Computed values

Q: What does r2SCAN+D3(BJ) give for Ga7AlS8 (P3m1, no. 156) (-0.5% uniaxial strain along [11-20])?
A: The mean lateral strain ε_lat is 0.111 %.

Q: What does r2SCAN+D3(BJ) give for Hf2NbSe2Te4 (P3m1, no. 156) (+1% uniaxial strain along [11-20])?
A: The mean lateral strain ε_lat is -0.211 %.

Task: estimate the r²SCAN result for Ga3AlP2Sb2 (R3m, no. 160) (+2.4% uniaxial strain along [11-20]).
Answer: mean lateral strain ε_lat -0.590 %

Task: estimate the r²SCAN result for In4NPAs2 (R3m, no. 160) (+1% uniaxial strain along [1-100]).
Answer: mean lateral strain ε_lat -0.315 %

Q: What does r²SCAN give for MgZnO2 (P4/mmm, no. 123) (+3% uniaxial strain along [110])?
A: The mean lateral strain ε_lat is -0.850 %.

Task: estimate the r²SCAN result for YScAlN3 (P3m1, no. 156) (+1.6% uniaxial strain along [1-100]).
Answer: mean lateral strain ε_lat -0.412 %

Task: estimate the r²SCAN result for MgInAlO4 (R3m) (+3% uniaxial strain along [0001]).
Answer: mean lateral strain ε_lat -0.838 %

Q: What does r²SCAN give for SrCaAu2Ga2 (P-3m1, no. 164) (+1.5% uniaxial strain along [1-100])?
A: The mean lateral strain ε_lat is -0.466 %.